Calculated properties

With HSE06+D3(BJ), we obtain for the H interstitial near the amorphous Al2O3/monolayer MoS2 interface (amorphous Al2O3 layer, 2.4 Å away from interface 1, bonded to 1 oxygen when the charge is +1 and to 1 hydrogen when it is -1) (remark: one site in one model; shallow levels aren't counted; its depth differs with its charge) a stable charge across the gap of monolayer MoS2 of 1 e.